DFT results

an AgLa3S7Si(11-20) slab (#173) (La termination above S, La and 2 S) was studied in r²SCAN, where its energy of filled surface states above the top of the valence band equals 0.72 eV, its onset of empty surface states below the bulk CB edge equals 0.31 eV and its direction-averaged surface stress (tensile positive) equals 0.4 N/m. Within r2SCAN+U, a F2FeO4PSr(010) slab (#14) (O termination above Sr) is found to have an energy of filled surface states above the top of the valence band of 0.28 eV and a direction-averaged surface stress (tensile positive) of -0.2 N/m. a CaNb2O4(102) slab (#57) (2 Nb termination above Ca) was studied in r²SCAN, where its energy of filled surface states above the top of the valence band equals 0.20 eV, its onset of empty surface states below the bulk CB edge equals 1.14 eV and its direction-averaged surface stress (tensile positive) equals 0.4 N/m. a cubic HfO3Sr(210) slab (a half layer of SrO termination above HfO2) was studied in r²SCAN, where its energy of filled surface states above the top of the valence band equals 0.17 eV, its onset of empty surface states below the bulk CB edge equals 0.79 eV and its direction-averaged surface stress (tensile positive) equals 2.0 N/m. Within r2SCAN+rVV10, a Cl4Cs2Mg(101) slab (#62) (2 Cl termination above Cs and Cl) is found to have an energy of filled surface states above the top of the valence band of 0.77 eV, an onset of empty surface states below the bulk CB edge of 0.12 eV and a direction-averaged surface stress (tensile positive) of -0.1 N/m. an α-MgO4S(112) slab (O termination above O and O) was studied in r²SCAN, where its energy of filled surface states above the top of the valence band equals 0.36 eV, its onset of empty surface states below the bulk CB edge equals 0.10 eV and its direction-averaged surface stress (tensile positive) equals 0.0 N/m. a F4FeSn(100) slab (#2) (a half layer of Fe termination above F) was studied in r2SCAN+U, where its energy of filled surface states above the top of the valence band equals 0.20 eV and its direction-averaged surface stress (tensile positive) equals -1.2 N/m. Within r²SCAN, a BiGaPt2Ti2(101) slab (#122) (a half layer of Pt termination above TiBi) is found to have an energy of filled surface states above the top of the valence band of 0.22 eV, an onset of empty surface states below the bulk CB edge of 0.51 eV and a direction-averaged surface stress (tensile positive) of 2.2 N/m. Within r²SCAN, a marcasite-type P2Ru(010) slab (#58) (P termination above Ru) is found to have an energy of filled surface states above the top of the valence band of 0.38 eV and a direction-averaged surface stress (tensile positive) of 1.2 N/m. a rhombohedral FGdO(01-12) slab (OF termination above Gd) was studied in r²SCAN, where its energy of filled surface states above the top of the valence band equals 0.21 eV and its direction-averaged surface stress (tensile positive) equals 2.3 N/m. a FeO6PtSb(10-12) slab (#163) (2 O termination above 2 O and PtSb) was studied in r2SCAN+U, where its energy of filled surface states above the top of the valence band equals 0.43 eV, its onset of empty surface states below the bulk CB edge equals 0.45 eV and its direction-averaged surface stress (tensile positive) equals 1.5 N/m. a GeO4Si(01-11) slab (#152) (a half layer of GeO2 termination above GeO2 and Si) was studied in r²SCAN, where its energy of filled surface states above the top of the valence band equals 0.67 eV, its onset of empty surface states below the bulk CB edge equals 0.24 eV and its direction-averaged surface stress (tensile positive) equals 0.8 N/m. a Rb2Se2(10-10) slab (#189) (Rb termination above 2 Se, Rb and Rb2Se2) was studied in r2SCAN+rVV10, where its energy of filled surface states above the top of the valence band equals 0.58 eV and its direction-averaged surface stress (tensile positive) equals -0.1 N/m. The (011) face of wilhelmkleinite (As2Fe2H2O10Zn) (0.5 H (out of OH) termination above a half layer of O, a half layer of Zn, a half layer of O, OH0.5 (out of OH), FeO, H, O, O, As, O, O, O, Fe and O) was studied in r2SCAN+U, where its energy of filled surface states above the top of the valence band equals 0.27 eV, its onset of empty surface states below the bulk CB edge equals 0.36 eV and its direction-averaged surface stress (tensile positive) equals 0.2 N/m. a B4O7Sr(110) slab (#31) (SrO termination above O) was studied in r²SCAN, where its energy of filled surface states above the top of the valence band equals 0.45 eV, its onset of empty surface states below the bulk CB edge equals 2.31 eV and its direction-averaged surface stress (tensile positive) equals 0.1 N/m. Within r²SCAN, the (010) surface of Y2Si2O7 (P21/m) (ending in half a plane of Y over 2 O) is found to have an energy of filled surface states above the top of the valence band of 0.30 eV, an onset of empty surface states below the bulk CB edge of 0.83 eV and a direction-averaged surface stress (tensile positive) of -0.8 N/m.